Computed values

We ran r2SCAN+rVV10//rev-vdW-DF2 on CH2CHCH adsorbed on Mo(110) (remark: the same calculation in rev-vdW-DF2 missed its lab check) and found that its ΔE_form (ref. CH4(g) and H2(g)) is 1.62 eV.
When CH3C(CH3)CH3 adsorbed on Ru(10-15) is calculated with optB88-vdW//rev-vdW-DF2 (remark: the same calculation in rev-vdW-DF2 missed its lab check), the ΔE_form (ref. CH4(g) and H2(g)) is 1.58 eV.
We ran DD-PBE0 on the O-site N dopant in a-InGaZnO4 (3 K/ps quench) (host O site with Zn/Ga/In/In neighbours originally at 1.96/2.02/2.19/2.26 Å, EF at CB minimum, w.r.t. ½N2 and ½O2) (remark: a learned potential made the glass; not checked against measurements, and a related check on crystals missed; a single hole may be bound too weakly; one site in one model) and found that its E_f (q = 0) is 4.88 eV.
When interstitial O2 in amorphous In-Ga-O (In:Ga = 1:1) (at a void-edge site hosting molecular O2 (S = 1) at q = 0, neither O coordinated to a metal, EF = EC, O2 gas reference) is calculated with HISS (remark: a learned potential made the glass; not checked against measurements, and a related check on crystals missed; without dispersion; one site in one model), the E_f (q = 0) is 0.70 eV, the E_f (q = -1) is -0.20 eV and the E_f (q = -2) is -0.87 eV.
When interstitial O in amorphous In-Ga-Zn oxide (In:Ga:Zn = 5:1:6) (at a site where it rests at charge 0 as a peroxide ion, with O bonded to Ga at 1.88 Å, In at 2.37 Å, and O bonded to Zn at 2.01 Å, Zn at 2.12 Å, In at 2.36 Å, Fermi level at the conduction band minimum, against ½O2) is calculated with DFT-r2SCAN (remark: a learned potential made the glass; not checked against measurements, and a related check on crystals missed; one site in one model; includes a lasting rearrangement of the glass), the E_f (q = -2) is -0.40 eV.
We ran DFT-HSE06 on amorphous indium gallium oxide (1:5 In:Ga) with one O replaced by Cl (site: O, original neighbors: Ga 1.91 Å, Ga 2.06 Å, Ga 2.07 Å, In 2.33 Å, Fermi level: CBM, reference states: ½Cl2 and ½O2) (remark: a learned potential made the glass; not checked against measurements; one site in one model; includes a lasting rearrangement of the glass) and found that its E_f (q = +1) is 2.09 eV and its E_f (q = -1) is 3.59 eV.
When cyclo[C(CH2CH3)CH2CH2CHCH] adsorbed on Ni-terminated δ-Ni2Si(100) (axes b < a < c) is calculated with RPBE//rev-vdW-DF2 (remark: the same calculation in rev-vdW-DF2 missed its lab check), the ΔE_form (ref. CH4(g) and H2(g)) is 7.20 eV.
We ran DFT-HSE06 on chlorine substituting for oxygen in amorphous Ga2O3 (O site, d(Ga–O) = 1.79, 1.86, 1.98 Å in the defect-free cell, EF = E_CBM, chemical potentials from ½Cl2 and ½O2) (remark: a learned potential made the glass; not checked against measurements; one site in one model; the ion has left its site, so it's more like an interstitial near a neutral vacancy; includes a lasting rearrangement of the glass) and found that its E_f (q = -1) is 2.93 eV.
We ran optB88-vdW//rev-vdW-DF2 on cyclo[C(CH2CH3)(SiCl)CHCHCHCH] adsorbed on Ni/Si-terminated NiSi(010) (axes b < a < c) (remark: the same calculation in rev-vdW-DF2 missed its lab check) and found that its formation energy (gas-phase reference states: CH4, SiH4, HCl, H2) is 3.89 eV.
When Al(C2H5)Cl adsorbed on the Al/Ni termination of NiAl(110) is calculated with RPBE//rev-vdW-DF2 (remark: the same calculation in rev-vdW-DF2 missed its lab check), the formation energy w.r.t. Al(s) + CH4(g) + HCl(g) + H2(g) is -0.13 eV.
We ran rev-vdW-DF2 on the CHCCH/Ir(111) adsorption system (remark: this method missed its lab check) and found that its ΔE_form (ref. CH4(g) and H2(g)) is 3.01 eV.
When the Rh(C2H4)/Rh(211) adsorption system is calculated with RPBE//rev-vdW-DF2 (remark: the same calculation in rev-vdW-DF2 missed its lab check), the reaction energy of formation from solid rhodium, gaseous CH4 and gaseous H2 is 1.73 eV.
When Sc(CH3CH(CH2)CH3)Br2* on Al–Sc-terminated Al3Sc(111) is calculated with rev-vdW-DF2 (remark: this method missed its lab check), the formation energy w.r.t. Sc(s) + HBr(g) + CH4(g) + H2(g) is -3.19 eV.
We ran DD-PBE0 on interstitial O2 in amorphous In-Ga-O (In:Ga = 1:2) (at a void-edge site hosting molecular O2 (S = 1) at q = 0, neither O coordinated to a metal, EF = EC, O2 gas reference) (remark: a learned potential made the glass; not checked against measurements, and a related check on crystals missed; without dispersion; one site in one model) and found that its E_f (q = 0) is 1.43 eV and its E_f (q = -1) is -0.14 eV.
We ran optB88-vdW//rev-vdW-DF2 on the CH/Cu(111) adsorption system (remark: the same calculation in rev-vdW-DF2 missed its lab check) and found that its ΔE_form (ref. CH4(g) and H2(g)) is 2.45 eV.
When SiI3* on Si-terminated t-WSi2(112) is calculated with optB88-vdW//rev-vdW-DF2 (remark: the same calculation in rev-vdW-DF2 missed its lab check), the formation energy referenced to gas-phase HI, SiH4 and H2 is -3.76 eV.
We ran r2SCAN+rVV10//rev-vdW-DF2 on Hf(N(CH3)2) adsorbed on Si-terminated HfSi(210) (axes b < c < a) (remark: the same calculation in rev-vdW-DF2 missed its lab check) and found that its formation energy w.r.t. Hf(s) + CH4(g) + NH3(g) + H2(g) is 1.63 eV.
When interstitial F in amorphous In-Ga-Zn oxide (In:Ga:Zn = 1:2:1) (at a site where it rests at charge -1 as a fluoride ion, with F bonded to Ga at 2.11 Å, Zn at 2.12 Å, Ga at 2.34 Å, In at 2.49 Å, Fermi level at the conduction band minimum, against ½F2) is calculated with DD-PBE0 (remark: a learned potential made the glass; not checked against measurements; one site in one model), the E_f (q = -1) is -3.47 eV.
We ran HISS on an interface-adjacent O vacancy in the SiO2/4H-SiC(1-100) heterostructure (3.2 Å into the amorphous SiO2 from interface 2, at a site bonded to 2 Si, Fermi level at the VBM of 4H-SiC, against O2 molecules) (remark: one site in one model; not checked against measurements) and found that its E_f (q = +1) is 6.80 eV and its E_f (q = 0) is 6.74 eV.
We ran optB88-vdW//rev-vdW-DF2 on the ZnCl/Ni(111) adsorption system (remark: the same calculation in rev-vdW-DF2 missed its lab check) and found that its reaction energy of formation from solid zinc, gaseous HCl and gaseous H2 is -1.64 eV.
We ran RPBE//rev-vdW-DF2 on SiOC(CH3)(CHC(CH3)(O))* on Si-terminated CoSi2(111) (remark: the same calculation in rev-vdW-DF2 missed its lab check) and found that its formation energy (gas-phase reference states: CH4, H2O, SiH4, H2) is 5.70 eV.
When the self-trapped-hole peroxide state (q = +2) in a-In-Ga-Zn-O with In:Ga:Zn = 3:2:1 (on atoms within a few Å of an O site at the VBM, initially bonded to Zn (1.89 Å), Zn (1.95 Å) and In (2.00 Å), EF at the CBM, relative to the defect-free film) is calculated with DFT-HSE06 (remark: a learned potential made the glass; not checked against measurements, and a related check on crystals missed; one site in one model), the E_f (q = +2) is 3.31 eV.